Simulation summary

(0001)-oriented Ru₂Mg₄LiH₁₃ surface (P6₃/mmc), outermost layer MgH₃, subsurface Ru / DFT (r2SCAN) / surface energy γ: 0.47 J/m²
BaSr2O3 (P-3m1), (10-12) surface, ending in BaSr2O3 over BaSr2O3 / DFT (r2SCAN) / surface energy γ: 0.52 J/m²
(101̄0)-oriented InNa₃Cl₆ surface (P3̄1c), outermost layer a half-occupied layer of Na, subsurface 2 Cl / r2SCAN+rVV10 / surface energy γ: 0.25 J/m²
(001)-oriented GaPdY₂ surface (P2₁/m), outermost layer Y, subsurface Pd / DFT (r2SCAN) / surface energy γ: 1.33 J/m²
(101̄1)-oriented AlYSi₂ surface (P3̄m1), outermost layer Si, subsurface Al / DFT (r2SCAN) / surface energy γ: 0.86 J/m²
(010)-oriented WV₂O₈ surface (Cm), outermost layer WV2O8, subsurface WV2O8 / DFT (r2SCAN) / surface energy γ: 0.80 J/m²
(001)-oriented AuYCaTe₃ surface (P2₁/m), outermost layer 2 Te, subsurface Y / r2SCAN+rVV10 / surface energy γ: 0.41 J/m²
Pt4Si (P4/nmm), (100) surface, ending in Pt4Si over Pt4Si / DFT (r2SCAN) / surface energy γ: 1.84 J/m²